Computed values

- underdense amorphous InGaZnO₄ of density 5.53 g/cm³, Ga atom (neighbours O at 1.83, 1.84 and 1.86 Å; H at 1.65 Å; nearest metal In at 3.06 Å; 1.65 Å from the defect) at an O vacancy holding two H (charge +1; as two H on metals; the missing O was bonded to 2 In, 1 Ga and 1 Zn; nearest metals Ga at 1.7 Å, Zn at 2.0 Å, In at 2.6 Å, In at 2.9 Å and Ga at 3.1 Å): HSE06 on r2SCAN geometries (remark: a learned potential made the glass; the structure isn't a minimum in HSE06; this method's Ga and In couplings were 30 to 70% too small in two measured radicals; the isotropic part lacks core polarization; this form is never the stable one in HSE06) isotropic hyperfine parameter for ⁶⁹Ga 44.6 MHz, principal value of A(⁶⁹Ga) with the smallest magnitude 41.1 MHz, ⁶⁹Ga hyperfine coupling Ayy (intermediate-magnitude principal value) 42.2 MHz, ⁶⁹Ga HFC tensor principal value of greatest magnitude 50.6 MHz
- glassy Ga₂O₃, Ga atom (neighbours O at 1.88, 1.91, 1.97 and 1.98 Å; H at 1.61 Å; nearest metal Ga at 2.83 Å; 1.61 Å from the defect) at an O vacancy holding one H (charge 0; as H on metal; the missing O was bonded to 3 Ga; nearest metals Ga at 1.7 Å, Ga at 1.8 Å, Ga at 2.1 Å, Ga at 3.4 Å and Ga at 3.4 Å): HSE06 on r2SCAN geometries (remark: not checked against measurements; a learned potential made the glass; this method's Ga and In couplings were 30 to 70% too small in two measured radicals; the isotropic part lacks core polarization; this form is never the stable one in HSE06) isotropic hyperfine parameter for ⁶⁹Ga 482 MHz, principal value of A(⁶⁹Ga) with the smallest magnitude 462 MHz, ⁶⁹Ga hyperfine coupling Ayy (intermediate-magnitude principal value) 463 MHz, ⁶⁹Ga HFC tensor principal value of greatest magnitude 523 MHz
- a-GaZnO (Ga:Zn = 5:1), Ga atom (neighbours O at 1.83, 1.85, 1.87 and 1.89 Å; nearest metal Ga at 3.07 Å; 4.64 Å from the defect) at an O vacancy (charge +1; the missing O was bonded to 3 Ga; nearest metals Ga at 1.8 Å, Ga at 1.9 Å, Ga at 2.5 Å, Zn at 3.1 Å and Ga at 3.4 Å): DFT (r2SCAN) (remark: not checked against measurements; a learned potential made the glass; this method's Ga and In couplings were 30 to 70% too small in two measured radicals; the isotropic part lacks core polarization; this form is never the stable one in HSE06) isotropic hyperfine parameter for ⁶⁹Ga 61.4 MHz, principal value of A(⁶⁹Ga) with the smallest magnitude 58.3 MHz, ⁶⁹Ga hyperfine coupling Ayy (intermediate-magnitude principal value) 58.4 MHz, ⁶⁹Ga HFC tensor principal value of greatest magnitude 67.5 MHz